Calculated properties

Formula  Case  Theory  Remark  Result
Al0.83Sc0.17N (wurtzite), In content 2.08% of cation sites  zero stress, single Al39Sc8InN48 SQS, lowest-energy unconstrained switching path found, 48 f.u. reversed  PBEsol  not checked against measurements  energy barrier for polarization reversal 77.5 meV per formula unit
polar orthorhombic (Pca21) HfO2 with Sc on 6.25% of the cation sites, compensating vacancies on 1.56% of the O sites and uncompensated vacancies on 3.12% of the O sites  stress-free, one quasi-random Hf30Sc2O61 cell, uniform polarization reversal with oxygen crossing the cation planes, through Pbcm  r²SCAN  not checked against measurements  energy barrier for polarization reversal 178.6 meV per formula unit; total energy change on polarization reversal with the dopant configuration frozen 16.4 meV per formula unit; half the switched polarization along c 68.6 μC cm⁻²